Calculated properties

NbS2H (R3m, #160), two-dimensional (2D) nanosheet, thickness of 4 layers
functional: r²SCAN
remark: doubtful
ionization potential (IP): 6.39 eV